DFT results

crystal	symmetry	functional	incompressibility [GPa]
Hf3TiIn2Al2	I4mm	DFT (r2SCAN)	111
Mg2SeS	Fmm2	DFT (r2SCAN)	40
Sr2Te5Se	Cmm2	DFT (PBEsol)	35
Ag2Al2TeSe3	Fmm2	hybrid DFT (HSE06)	53
TiNbVSn	F-43m	SevenNet-l3i5 (machine-learned potential)	139
MgCd3Cu6Si2	P3m1	MACE-MPA-0 (machine-learned potential)	98
TaRhNi4	F-43m	MACE-MPA-0 (machine-learned potential)	255
ZrSe	Cmcm	DFT (PBEsol)	131
Ba4Zn2In	R-3m	DFT (PBEsol)	17
Ti5Cu2Ni	I4/mmm	DFT (PBEsol)	142
ZrSc2Ir6Co3	C2/m	DFT (r2SCAN)	209
LaSnO	P4/nmm	SevenNet-0 (machine-learned potential)	54